DFT results

With SevenNet-0 (machine-learned potential), we obtain for ScRhIr2 (space group P4/mmm) an elastic constant C44 of 65.16 GPa, a Poisson's ratio (Hill average) of 0.386, a longitudinal speed of sound in a polycrystal of 4.271 km/s, a transverse speed of sound in a polycrystal of 1.842 km/s and an elastic Debye temperature of 249.3 K.